Calculated properties

Calculations on ScSbF₆ in R-3 with r2SCAN+rVV10 yield a V/N of 15.0 A^3/atom.

With HSE06, we obtain for Y₅AsP₃ in R3m a magnetic moment of 0.00 Bohr magnetons per atom.